Calculated properties

[HSE12s] Y-Pt-Cu-Ga compound Y2Pt3CuGa4 (No. 115), Cu_Pt^{0} center (5-fold site), 30-atom cell: density of states within about 0.4 eV of the Fermi level = 0.429 states/eV per atom
[optB88-vdW] SiO2 (No. 1), F_O center (site 7 of 8), 1 in 16: net spin moment of the cell = 1 μB, largest spin moment on one atom = 0.655 μB